Task: estimate the DFT-HSE06 result for Ta4Nb8O28BrF3 [No. 65].
Answer: volume 12.2 Å³ per atom